Simulation summary

R-3m RbLuS2(10-14) on I4/mmm Sm2O2Te(103) by r2SCAN+rVV10 -> work of separation 1.24 J/m², shortest distance across 2.15 Å, interface dipole -0.626 eV